DFT results

1. In6NP4As (space group R3), -2% biaxial strain in the (0001) plane: DFT (PBEsol) lowest optical phonon at the zone centre (negative if imaginary) 48.47 cm⁻¹
2. Zr5In (space group Cmmm): DFT (PBEsol) lowest optical phonon at the zone centre (negative if imaginary) 97.13 cm⁻¹
3. Zr6WPt (space group I4/mmm), -2.4% uniaxial strain along [110]: r2SCAN meta-GGA lowest optical phonon at the zone centre (negative if imaginary) 98.80 cm⁻¹
4. L12 Mn3Ge, +2.4% [001] uniaxial strain, lateral dimensions fixed: CHGNet 0.3.0 (machine-learned potential) lowest optical phonon at the zone centre (negative if imaginary) -76.76 cm⁻¹
5. In2GaAl2N5 (space group Imm2): PET-MAD-S 1.6+D3(BJ) (machine-learned potential) lowest optical phonon at the zone centre (negative if imaginary) 94.81 cm⁻¹, mean lattice thermal conductivity at 300 K 85.83 W/(m K), mean lattice thermal conductivity at 300 K with a single isotope of each element 88.05 W/(m K)
6. Mo2RhCo (space group Pmmm), +2.4% axial strain in the [001] direction: r2SCAN meta-GGA lowest optical phonon at the zone centre (negative if imaginary) 136.8 cm⁻¹
7. Ca2PtAuP2 (space group P-6m2), +3% biaxial strain in the (001) plane: HSE06 hybrid DFT lowest optical phonon at the zone centre (negative if imaginary) 45.62 cm⁻¹
8. ZrTeHBr (space group R3m): BEEF-vdW lowest optical phonon at the zone centre (negative if imaginary) 99.57 cm⁻¹
9. YScO4 (space group Cm), (010)-plane biaxial strain: +2%, cell clamped out of plane: r2SCAN meta-GGA lowest optical phonon at the zone centre (negative if imaginary) 158.9 cm⁻¹, mean electronic relative permittivity 4.179, long-wavelength refractive index (mean over directions) 2.044
10. Cs2Ag3H5 (space group C2/m): DFT (PBEsol) lowest optical phonon at the zone centre (negative if imaginary) -119.7 cm⁻¹, mean electronic relative permittivity 6.139, long-wavelength refractive index (mean over directions) 2.478
11. BaCu2P2 (space group I4/mmm): MACE-MPA-0 (machine-learned potential) lowest optical phonon at the zone centre (negative if imaginary) 20.46 cm⁻¹
12. Na2CdSiS2Se2 (space group Fmm2): DFT (PBEsol) lowest optical phonon at the zone centre (negative if imaginary) 43.35 cm⁻¹